Compound, Symmetry, Case, experiment, Method, Remark, Result
Li4Rh2ZnPb, "R3m, No. 160", -, -, DFT (PBE), -, computed band gap 0.00 eV
BaMgTi2O6, "Pmm2, No. 25", -, -, DFT (PBEsol), -, computed Eg (direct) 2.998 eV
InGaTe2, I4/mcm, +1.6% uniaxial strain along [001], -, DFT (PBEsol), without LO-TO splitting, highest optical phonon frequency at Γ 216 cm-1
zinc blende SnGe, -, -0.5% axial strain in the [111] direction, -, CHGNet 0.3.0 (machine-learned potential), -, atomic volume 30.4 Å³ per atom
BaLaFe2O6, Fm-3m, spins ferromagnetic, -, LAK, -, magnetic moment per atom 0.88 μB/atom
RuCoCuAl3, "Amm2, No. 38", +2.4% axial strain in the [100] direction, -, DFT (PBE), -, maximum first-shell bond length around copper 3.079 Å; ⟨ε⊥⟩ -0.846 %
Zr3Pt, "P63/mmc, No. 194", -, -, DFT (r2SCAN), -, atomic volume 20.3 Å³ per atom
ZrNbRu2Si2, "Pm, No. 6", at p = 4 GPa, -, revTPSS, -, electronic DOS in a window of about ±0.4 eV centered on the Fermi energy 0.603 states/eV per atom
MoReS4, -, "freestanding sheet, in-plane εxx = εyy = +1.6%", -, PET-OMAD-S (machine-learned potential), -, energy difference ΔE with respect to the unstrained lattice 5.441 meV atom⁻¹; average in-plane stress (tensile positive) 1.911 N/m
ZrSSe, -, freestanding sheet, -, DFT (PBEsol), doubtful, electron affinity (EA) 5.18 eV
Li2HOCl, "Pnma, No. 62", (001) in-plane biaxial strain of -1.2%, -, DFT (PBEsol), -, energy difference ΔE with respect to the unstrained lattice 0.637 meV atom⁻¹; mean in-plane stress σ∥ (positive = tensile) -0.409 GPa
InBP2, "R3m, No. 160", at p = 1.5 GPa, -, DFT (PBE), -, density of states at the Fermi energy 0.097 states/eV per atom
In2BSb3, "P-3m1, No. 164", -, -, DFT (r2SCAN), -, a-axis lattice constant 3.465 Å; c lattice constant 14.00 Å; theoretical density 6.910 g cm⁻³; ⟨dNN⟩ 2.897 Å; minimum first-shell distance around In 3.351 Å; maximum first-shell bond length around indium 3.532 Å
θ-TaN, P-6m2, -, -, DFT (r2SCAN), -, frequency of the lowest Γ-point optical mode (negative values denote imaginary frequencies) 529.9 cm-1
L10 manganese aluminum, -, -, MnAl (phase not stated): formation enthalpy -43.4 kJ/mol, r²SCAN+rVV10, -, formation energy from the elements -0.33 eV per atom
BaSrLaRuO6, "R3, No. 146", (0001) in-plane biaxial strain of -4.5%, -, WC, -, max. atomic spin moment ms 1.965 Bohr magnetons
InGaO3, "R-3, No. 148", at p = 16 GPa, -, DFT (LDA), -, orientationally averaged effective hole mass (harmonic average) 2.288 m_0
Cd3Se2Te, P3m1, +2% biaxial strain in the (0001) plane, -, PBEsol+D3(BJ), -, energy difference ΔE with respect to the unstrained lattice 5.616 meV atom⁻¹; mean in-plane stress σ∥ (positive = tensile) 1.619 GPa
CaSrSn2O6, "Fm-3m, No. 225", -, -, DFT (PBE), -, atomic volume 13.6 Å³ per atom
RbMg2AsSe, "I-4m2, No. 119", -, -, BLYP, -, me* 0.14 m_0
Ni2AgSn2, "P3m1, No. 156", -, -, DFT (PBE), -, atomic volume 17.7 Å³ per atom
ZrMoO5, Pm, +1% biaxial strain in the (010) plane, -, HSE06@PBE, -, computed Eg (direct) 3.115 eV
Al5PAs3Sb, "Imm2, No. 44", (001) in-plane biaxial strain of +2.4%, -, DFT (PBE), -, atomic volume 24.8 Å³ per atom
MnCoPdNi, "Pmmm, No. 47", (100) in-plane biaxial strain of -2%, -, DFT (r2SCAN), -, magnetic moment per atom 1.69 μB/atom